Calculated properties

Within PBEsol ΔSCF on r²SCAN geometries, a defect pair of a Si atom occupying an Al lattice site and an Y atom occupying an Al lattice site in alpha-Al2O3 (R-3c) (charge -1, atom: Y with 6 O at 2.15 to 2.22 Å and 1 Si at 2.61 Å, part of the defect) (remark: such values missed their lab check, which had only other elements) is found to have a ΔEB(Y 3d) relative to Y_Al (q = 0) of -2.13 eV.